{"formula": "Cs2MgCl4", "sg": "Pnma", "case": "(101) face, terminated by 2 Cl, with Cs and Cl beneath", "xc": "r2SCAN+rVV10", "surface energy per unit area [J/m²]": 0.24}
{"formula": "Li2GeO3", "sg": "Cmc21", "case": "(110) face, LiO-terminated, with LiGeO beneath", "xc": "DFT (r2SCAN)", "surface energy per unit area [J/m²]": 1.00}
{"formula": "rock-salt YN", "case": "(100) face, YN-terminated, with YN beneath", "xc": "DFT (r2SCAN)", "surface energy per unit area [J/m²]": 1.13}
{"formula": "Sc2WO6", "sg": "P42/mnm", "case": "(110) face, O-terminated, with 2 O beneath", "xc": "DFT (r2SCAN)", "surface energy per unit area [J/m²]": 0.96}